We ran rev-vdW-DF2 with spin-orbit coupling on an antiparallel bilayer of MoSe2 on WSe2 in AbA BaB stacking (sites lettered from the bottom, anions in capitals, strained to a common lattice, doped by two symmetric gates, carriers at 300 K, atoms held fixed) (remark: not checked against measurements; rough if the carriers fill a light pocket) and found that its Fermi level minus the valence band maximum with 3×10¹³ holes per cm² is -96 meV, its Fermi level minus the valence band maximum with 1×10¹³ holes per cm² is -48 meV, its Fermi level minus the valence band maximum with 0.3×10¹³ holes per cm² is 0 meV, its Fermi level minus the conduction band minimum with 0.3×10¹³ electrons per cm² is -55 meV, its Fermi level minus the conduction band minimum with 1×10¹³ electrons per cm² is -20 meV and its Fermi level minus the conduction band minimum with 3×10¹³ electrons per cm² is 19 meV.